Simulation summary

Task: estimate the r2SCAN result for triclinic ZnGa6Sn (#2).
Answer: Bader volume averaged over Zn sites 16.0 Å^3, Bader volume averaged over Ga sites 18.9 Å^3 and Bader volume averaged over Sn sites 24.8 Å^3

Q: What does r2SCAN give for tetragonal ZrRuPdGa (#119)?
A: The Bader volume averaged over Zr sites is 12.5 Å^3, the Bader volume averaged over Ru sites is 19.0 Å^3, the Bader volume averaged over Pd sites is 18.0 Å^3 and the Bader volume averaged over Ga sites is 13.8 Å^3.

Q: What does r2SCAN give for orthorhombic SmNiGa4 (#63)?
A: The Bader volume averaged over Sm sites is 18.4 Å^3, the Bader volume averaged over Ni sites is 14.6 Å^3 and the Bader volume averaged over Ga sites is 17.6 Å^3.

Task: estimate the r2SCAN result for MgNiCu2 (I4/mmm).
Answer: Bader volume averaged over Mg sites 5.0 Å^3, Bader volume averaged over Ni sites 15.2 Å^3 and Bader volume averaged over Cu sites 14.8 Å^3

Q: What does r2SCAN+rVV10 give for K2HgSnTe2Se2 (Fmm2)?
A: The Bader volume averaged over K sites is 21.3 Å^3, the Bader volume averaged over Hg sites is 26.4 Å^3, the Bader volume averaged over Sn sites is 22.0 Å^3, the Bader volume averaged over Te sites is 42.0 Å^3 and the Bader volume averaged over Se sites is 37.3 Å^3.

Q: What does r2SCAN give for ScZr2Ti3N6 (C2/m)?
A: The Bader volume averaged over Sc sites is 8.5 Å^3, the Bader volume averaged over Zr sites is 10.9 Å^3, the Bader volume averaged over Ti sites is 8.1 Å^3 and the Bader volume averaged over N sites is 12.2 Å^3.

Task: estimate the r2SCAN result for orthorhombic La3InSi (#42).
Answer: Bader volume averaged over La sites 26.8 Å^3, Bader volume averaged over In sites 39.0 Å^3 and Bader volume averaged over Si sites 34.9 Å^3

Task: estimate the r2SCAN+rVV10 result for orthorhombic Ag3VSe4 (#31).
Answer: Bader volume averaged over Ag sites 22.5 Å^3, Bader volume averaged over V sites 11.2 Å^3 and Bader volume averaged over Se sites 29.8 Å^3